DFT results

transition-state theory on rev-vdW-DF2//r²SCAN+rVV10 predicts that the reaction O-[C3H9Si]* + InMe3 → O-InMe2* + [C3H9Si]Me (InMe3 = trimethylindium) at a full inhibitor layer of (dimethylamino)trimethylsilane (bound by SiMe3(NMe2) + H* → SiC3H9* + C2H7N; 2.8 per nm²) on a-SiO2 (4.1 OH/nm²) (1.45 nm² slab cell, gas phase at 10 Pa) (remark: not checked against measurements; one patch of a glass that a learned potential made; the slab has a lower form; with estimated vibrations) has a log10 of the forward rate constant from the adsorbed state (s⁻¹) at 250 °C of -10.6.
transition-state theory on optB88-vdW//r²SCAN+rVV10 gives the reaction Hthd → thd* + H* (by O-H scission; Hthd = 2,2,6,6-tetramethyl-3,5-heptanedione (enol)) on a-Al2O3 (7.2 OH/nm²) (2.22 nm² slab cell, gas phase at 10 Pa) (remark: r2SCAN+rVV10 missed its lab check on sticking probabilities; one patch of a glass that a learned potential made; the slab has a lower form; with estimated vibrations) a log10 of the forward rate constant from the adsorbed state (s⁻¹) at 250 °C of 3.7.
transition-state theory on optB88-vdW//r²SCAN+rVV10 gives the reaction [C5H7O2]* + WF6 → F* + [C5H7O2]WF5 at a full inhibitor layer of acetylacetone (enol) (bound by Hacac + NH2* → C5H7O2* + NH3; 3.4 per nm²) on amorphous Si3N4, surface groups: 4.3 NH2/nm² + 4.3 NH/nm² (1.16 nm² slab cell, gas phase at 10 Pa) (remark: not checked against measurements; a higher saddle may lie on the way; an unconfirmed saddle; its edge-sharing tetrahedra may be unusually reactive; one patch of a glass that a learned potential made; the slab has a lower form; with estimated vibrations) a log10 of the forward rate constant from the adsorbed state (s⁻¹) at 400 °C of -10.1.
transition-state theory on rev-vdW-DF2//r²SCAN+rVV10 predicts that the reaction Hf(NMe2)4 → C8H23HfN4* + H* (by C-H scission; Hf(NMe2)4 = tetrakis(dimethylamido)hafnium) at a full inhibitor layer of butylphosphonic acid (bound by BuPO3H2 → PC4H10O3* + ½ H2; 5.7 per nm²) on clean (0001) facet of Ru (1.57 nm² slab cell, gas phase at 10 Pa) (remark: not checked against measurements; a surface atom is drawn up, over an unknown barrier; from a constrained structure, not a true saddle; its electronic state is in doubt; the reference layer relaxed to a lower form; with estimated vibrations) has a log10 of the forward rate constant from the adsorbed state (s⁻¹) at 250 °C of -76.3.